Calculated properties

Q: What does SevenNet-l3i5 (machine-learned potential) give for SrCaRuCuO6 (R3) (remark: doubtful: the cell and its end members may not have kept one structure)?
A: The enthalpy of mixing ΔH_mix from the R3 end members Ca2RuCuO6 and Sr2RuCuO6 is 8.633 meV/atom.